{"formula": "gaseous SiBr3⁺", "case": "singlet, cation of: tribromosilyl radical", "xc": "ωB97X-D3(BJ)", "Si-Br distance (center to ligand) [Å]": 2.102, "Br-Si-Br angle [degrees]": 120}
{"formula": "transition-state structure for vapor-phase formation of MoO2(OSiH2OSiH2OSiH2Br)Br from MoO2Br2 and cyclo-(OSiH2OSiH2OSiH2)", "case": "singlet path; second reactant: a molecular model of a siloxane ring of three Si; surface modeled: silica", "xc": "ωB97X-D3(BJ)", "Si-Br distance (forming bond) [Å]": 2.42, "Si-Br Mayer bond order (forming bond)": 0.70}
{"formula": "gaseous SiBr(NMe2)2", "case": "name: bromobis(dimethylamido)silicon", "xc": "ωB97X-D3(BJ)", "Si-Br distance [Å]": 2.267, "shortest Si-N distance (center to ligand) [Å]": 1.712, "longest Si-N distance (center to ligand) [Å]": 1.718, "smallest Br-Si-N angle [degrees]": 107, "largest Br-Si-N angle [degrees]": 112, "N-Si-N angle [degrees]": 108}